DFT results

optB88-vdW run on Al2B5N7 (space group Cm), neutral boron vacancy (site 1 of 3), 42-atom cell, from the pure elements (remark: doubtful: it includes the strain energy of another functional's geometry) finished: formation enthalpy = 7.40 eV
BEEF-vdW run on AlAg4Sc5 (space group P4/mmm), neutral scandium on the silver site (14-fold site), 40-atom cell, from the pure elements (remark: doubtful: it includes the strain energy of another functional's geometry) finished: formation enthalpy = 1.19 eV
r2SCAN+D3(BJ)+SOC run on Sn2AuZr6 (space group P31m), neutral gold on the tin site, 27-atom cell, from the pure elements (remark: doubtful: it includes the strain energy of another functional's geometry) finished: formation enthalpy = 1.04 eV
DFT (PBEsol) run on Pd9Zr2Mg (space group P4/mmm), neutral zirconium on the palladium site (site 3 of 4), 24-atom cell, from the pure elements finished: formation enthalpy = 1.62 eV
BLYP run on AuLaO3 (space group P2_1/m), neutral lanthanum on the gold site, 30-atom cell, from the pure elements (remark: doubtful: it includes the strain energy of another functional's geometry) finished: formation enthalpy = -6.46 eV
DFT (r2SCAN) run on NbMo3Al2C2 (space group P3m1), neutral C vacancy (next to 6 Mo), 32-atom cell, from the pure elements finished: formation enthalpy = 0.35 eV
r2SCAN+SOC run on IrTiGe (space group P-6m2), neutral interstitial carbon atom, 36-atom cell, from the pure elements (remark: doubtful: it includes the strain energy of another functional's geometry) finished: formation enthalpy = 1.72 eV
r2SCAN-L run on In4AuPd15 (space group P4/mmm), neutral palladium vacancy (site 5 of 6), 40-atom cell, from the pure elements (remark: doubtful: it includes the strain energy of another functional's geometry) finished: formation enthalpy = 0.81 eV
DFT (r2SCAN) run on Ta3GaC2 (space group P63/mmc), neutral Ga vacancy, 48-atom cell, from the pure elements finished: formation enthalpy = 2.94 eV
hybrid DFT (HSE06) run on Pb5Se3Te2 (space group Immm), neutral lead vacancy (site 3 of 3), 30-atom cell, from the pure elements (remark: doubtful: it includes the strain energy of another functional's geometry) finished: formation enthalpy = 2.38 eV
PET-OMAD-S (machine-learned potential) run on SnY4PTe2 (space group P2/m), neutral tellurium vacancy (site 1 of 2), 32-atom cell, from the pure elements finished: formation enthalpy = 3.78 eV
WC run on InBi2Se4I (space group C2/m), neutral selenium vacancy (next to 2 Bi and 1 In), 24-atom cell, from the pure elements (remark: doubtful: it includes the strain energy of another functional's geometry) finished: formation enthalpy = 1.80 eV
DFT (r2SCAN) run on V5Ga2C3 (space group R-3m), neutral V vacancy (site 3 of 3), 40-atom cell, from the pure elements finished: formation enthalpy = 3.04 eV
hybrid DFT (HSE06) run on HfPbTl2Se4 (space group C2/c), neutral lead vacancy, 32-atom cell, from the pure elements (remark: doubtful: it includes the strain energy of another functional's geometry) finished: formation enthalpy = 2.87 eV
DFT (r2SCAN) run on Sc2C (space group R-3m), neutral C vacancy, 36-atom cell, Sc-rich finished: formation enthalpy = -0.01 eV
SevenNet-0 (machine-learned potential) run on CuAu14Ge (space group Amm2), neutral copper on the gold site (site 2 of 7), 32-atom cell, from the pure elements (remark: doubtful: it relaxed to a cell whose proportions differ from the given one's by over 8%) finished: formation enthalpy = 0.13 eV
DFT (PBEsol) run on Ti5W3Si8 (space group Pmm2), neutral silicon vacancy (site 2 of 4), 32-atom cell, from the pure elements finished: formation enthalpy = 2.85 eV
DFT-LDA run on Mg4STe3 (space group Pmm2), neutral tellurium vacancy (site 1 of 2), 32-atom cell, from the pure elements finished: formation enthalpy = 3.40 eV
hybrid DFT (HSE06) run on Al4GaB3P8 (space group Cm), neutral gallium self-interstitial, 32-atom cell, from the pure elements (remark: doubtful: it includes the strain energy of another functional's geometry) finished: formation enthalpy = 3.35 eV
hybrid DFT (HSE06) run on Sc2Ba3O7 (space group I4/mmm), neutral barium self-interstitial, 24-atom cell, from the pure elements (remark: doubtful: it includes the strain energy of another functional's geometry) finished: formation enthalpy = -3.84 eV
DFT (PBEsol) run on NbMo11Al4 (space group I-42m), neutral Mo vacancy (site 3 of 3), 32-atom cell, from the pure elements finished: formation enthalpy = 3.78 eV
DFT (r2SCAN) run on Zn2GeSiN4 (space group I-42m), neutral silicon vacancy, 40-atom cell, from the pure elements finished: formation enthalpy = 10.50 eV
hybrid DFT (HSE06) run on SnCoLa5 (space group P4/mmm), neutral tin vacancy, 28-atom cell, from the pure elements (remark: doubtful: it includes the strain energy of another functional's geometry) finished: formation enthalpy = 3.54 eV
DFT-LDA run on Mo2W2STe7 (space group P3m1), neutral tellurium vacancy (site 6 of 7), 36-atom cell, from the pure elements (remark: doubtful: it includes the strain energy of another functional's geometry) finished: formation enthalpy = 2.31 eV